First-principles data

- wurtzite gallium mononitride (P6_3mc), complex of cadmium at the gallium position and silicon at the gallium position, charge +1, spin 1/2, about C1 symmetry, nucleus: Ga with 4 N at 1.93 to 1.95 Å, 1.95 Å from the atom with the most spin, the higher in isotropic coupling's size of 2 such: PBEsol on HSE06 geometries (remark: the isotropic part lacks core polarization) isotropic ⁶⁹Ga hyperfine coupling a -44.9 MHz, axial ⁶⁹Ga hyperfine coupling b (A∥ = a + 2b) 1.89 MHz